## rearranged form of amorphous SiO2 with F, one impact of a neutral 25 eV Kr atom, incident along the normal, aimed at a point 0.1 Å from the highest Si atom, on a line that passes 0.89 Å from F 0.8 Å above the top and 0.10 Å from Si 0.4 Å below the top, slab at 0 K
r2SCAN molecular dynamics results
remark: not checked against measurements; one trajectory, not a mean; a learned potential made the glass
exit angle of the reflected Kr (from the normal): 36 degrees
scattering angle of the reflected Kr (from its incident direction): 144 degrees